Calculated properties

At the ωB97X-D3(BJ) level, gaseous Si(OMe)3(OtBu)⁺ (doublet, cation of: (tert-butoxy)trimethoxysilane) shows an OtBu Hirshfeld spin population of 0.95.